First-principles data

crystal, theory, adsorption energy of the last O atoms added [eV], average O adsorption energy [eV]
"oxygen on a monolayer of Pt on Ru(0001), after 1 L of O2 at 350 K", the mean of r²SCAN and BEEF-vdW, -0.37, -0.31